PBEsol on HSE06 geometries predicts that a Si dangling bond (backed by two Si and one O) with added F (charge 0; 0.2 Å into the amorphous SiO2 from the Si/SiO2 interface at the channel's lower face; nearest its centre are F at 0.8 Å, Si at 0.8 Å and O at 2.0 Å) in a stack of HfO2/nitrided SiO2 on Si(001) (remark: atoms' shifts narrowly missed their lab check; one small model of the interface) has an initial-state O 1s binding-energy shift caused by the defect (one atom 4.4 Å from the defect's centre) of -0.02 eV and an initial-state O 1s binding-energy shift caused by the defect (one atom 4.6 Å from the defect's centre) of -0.04 eV.
PBEsol on HSE06 geometries gives an O vacancy (charge 0; 6.3 Å into the amorphous InGaZnO4 from the interface; nearest its centre are Ga at 1.5 Å, In at 1.9 Å and O at 2.6 Å) in a stack of amorphous HfO2 on amorphous InGaZnO4 (remark: atoms' shifts narrowly missed their lab check; one small model of the interface; includes a wider rearrangement of the stack) an initial-state O 1s binding-energy shift caused by the defect (one atom 3.0 Å from the defect's centre, the lower in value of 2 sorts there) of -0.18 eV, an initial-state O 1s binding-energy shift caused by the defect (one atom 3.0 Å from the defect's centre, the higher in value of 2 sorts there) of 0.02 eV, an initial-state O 1s binding-energy shift caused by the defect (one atom 3.1 Å from the defect's centre) of 0.27 eV, an initial-state O 1s binding-energy shift caused by the defect (one atom 3.2 Å from the defect's centre, the lower in value of 2 sorts there) of -0.20 eV, an initial-state O 1s binding-energy shift caused by the defect (one atom 3.2 Å from the defect's centre, the higher in value of 2 sorts there) of -0.12 eV and an initial-state Ga 2p binding-energy shift caused by the defect (one atom 3.3 Å from the defect's centre) of 0.15 eV.
PBEsol on HSE06 geometries predicts that an O vacancy (charge +2; 0.4 Å into the amorphous HfO2 from the interface; nearest its centre are Zn at 2.0 Å, O at 2.3 Å and In at 2.3 Å) in a stack of a-HfO₂ on a-In₃GaZn₂O₈ (remark: atoms' shifts narrowly missed their lab check; one small model of the interface; includes a wider rearrangement of the stack; atoms move off their sites) has an initial-state O 1s binding-energy shift caused by the defect (one atom 2.7 Å from the defect's centre) of 0.46 eV, an initial-state O 1s binding-energy shift caused by the defect (one atom 2.9 Å from the defect's centre, the lower in value of 2 sorts there) of -0.32 eV, an initial-state O 1s binding-energy shift caused by the defect (one atom 2.9 Å from the defect's centre, the higher in value of 2 sorts there) of 0.19 eV, an initial-state O 1s binding-energy shift caused by the defect (one atom 3.0 Å from the defect's centre) of 0.16 eV, an initial-state O 1s binding-energy shift caused by the defect (one atom 3.2 Å from the defect's centre) of 0.10 eV and an initial-state O 1s binding-energy shift caused by the defect (one atom 3.4 Å from the defect's centre) of 0.00 eV.
PBEsol on HSE06 geometries gives an O vacancy (charge +2; 5.3 Å into the amorphous HfO2 from the interface; nearest its centre are O at 0.4 Å, Hf at 2.1 Å and Hf at 2.1 Å) in a stack of Si(001) with an overlayer of HfO₂ (remark: atoms' shifts narrowly missed their lab check; one small model of the interface; includes a wider rearrangement of the stack; atoms move off their sites; the defect has rebonded away from its first site) an initial-state O 1s binding-energy shift caused by the defect (one atom 2.6 Å from the defect's centre, the highest in value of 3 sorts there) of 0.68 eV, an initial-state O 1s binding-energy shift caused by the defect (one atom 2.7 Å from the defect's centre) of 0.73 eV, an initial-state O 1s binding-energy shift caused by the defect (one atom 2.8 Å from the defect's centre) of 0.54 eV, an initial-state O 1s binding-energy shift caused by the defect (mean over 2 atoms 3.1 Å from the defect's centre, the lower in value of 2 sorts there) of 0.43 eV, an initial-state O 1s binding-energy shift caused by the defect (one atom 3.1 Å from the defect's centre, the higher in value of 2 sorts there) of 0.61 eV and an initial-state O 1s binding-energy shift caused by the defect (one atom 3.2 Å from the defect's centre) of 0.32 eV.
PBEsol on r²SCAN geometries gives Al on Zr's site (2.4 Å into the monoclinic ZrO2(010) from the electrode's outer plane; nearest its centre are Al at 0.0 Å, O at 1.8 Å and O at 1.9 Å) in a stack of monoclinic ZrO2(010) between TiN(001) electrodes (remark: atoms' shifts narrowly missed their lab check; one small model of the interface; the stack has a lower, rebuilt form; includes a wider rearrangement of the stack; the stack's own moments are left out) an initial-state O 1s binding-energy shift caused by the defect (one atom 1.8 Å from the defect's centre) of -0.72 eV, an initial-state O 1s binding-energy shift caused by the defect (one atom 1.9 Å from the defect's centre, the lower in value of 2 sorts there) of -0.36 eV, an initial-state O 1s binding-energy shift caused by the defect (one atom 1.9 Å from the defect's centre, the higher in value of 2 sorts there) of -0.17 eV, an initial-state O 1s binding-energy shift caused by the defect (one atom 2.0 Å from the defect's centre) of -0.16 eV, an initial-state O 1s binding-energy shift caused by the defect (one atom 2.1 Å from the defect's centre) of -0.10 eV and an initial-state N 1s binding-energy shift caused by the defect (one atom 2.3 Å from the defect's centre) of -0.23 eV.
PBEsol on r²SCAN geometries gives interstitial H (1.4 Å outside the electrode's outer plane that the polarization points towards; nearest its centre are H at 0.0 Å, W at 1.8 Å and Hf at 2.0 Å) in a stack of Hf₀.₅Zr₀.₅O₂ (orthorhombic) between two W(001) contacts (remark: atoms' shifts narrowly missed their lab check; one small model of the interface) an initial-state O 1s binding-energy shift caused by the defect (one atom 3.6 Å from the defect's centre) of 0.03 eV, an initial-state W 4f binding-energy shift caused by the defect (one atom 3.7 Å from the defect's centre) of -0.01 eV and an initial-state Hf 4f binding-energy shift caused by the defect (one atom 3.9 Å from the defect's centre) of 0.01 eV.
PBEsol on HSE06 geometries gives an O vacancy with added H (charge +3; 0.3 Å into the amorphous InGaZnO4 from the interface; nearest its centre are H at 0.0 Å, O at 1.0 Å and Zn at 2.5 Å) in a stack of a-SiO₂-coated a-InGaZnO₄ (model structure 2) (remark: atoms' shifts narrowly missed their lab check; one small model of the interface; includes a wider rearrangement of the stack; atoms move off their sites; the passivant doesn't stay bonded at the defect) an initial-state O 1s binding-energy shift caused by the defect (one atom 1.0 Å from the defect's centre) of 2.43 eV, an initial-state Zn 2p binding-energy shift caused by the defect (one atom 2.5 Å from the defect's centre, the lower in value of 2 sorts there) of 1.06 eV, an initial-state Zn 2p binding-energy shift caused by the defect (one atom 2.5 Å from the defect's centre, the higher in value of 2 sorts there) of 1.26 eV, an initial-state O 1s binding-energy shift caused by the defect (one atom 2.6 Å from the defect's centre) of -0.03 eV, an initial-state O 1s binding-energy shift caused by the defect (one atom 2.8 Å from the defect's centre, the lower in value of 2 sorts there) of 1.13 eV and an initial-state O 1s binding-energy shift caused by the defect (one atom 2.8 Å from the defect's centre, the higher in value of 2 sorts there) of 1.26 eV.
PBEsol on HSE06 geometries predicts that interstitial H (charge +1; 2.1 Å into the amorphous InGaZn4O7 from the interface; nearest its centre are H at 0.0 Å, O at 1.0 Å and O at 2.4 Å) in a stack of a-Al₂O₃ on a-InGaZn₄O₇ (remark: atoms' shifts narrowly missed their lab check; one small model of the interface) has an initial-state O 1s binding-energy shift caused by the defect (one atom 3.0 Å from the defect's centre, the higher in value of 2 sorts there) of 0.29 eV, an initial-state Zn 2p binding-energy shift caused by the defect (one atom 3.0 Å from the defect's centre) of 0.12 eV and an initial-state O 1s binding-energy shift caused by the defect (one atom 3.1 Å from the defect's centre) of 0.21 eV.